Compound & Case & Method & Remark & Number of unpaired electrons per defect of charge 0 & Number of unpaired electrons per defect of charge -1 & Number of unpaired electrons per defect of charge -2 \\
\hline
ferroelectric orthorhombic hafnium(IV) oxide & Ca$_{Hf}$ center & r2SCAN with HSE06 band edges & further charges may be stable & 0.00 & 1 & 0.00 \\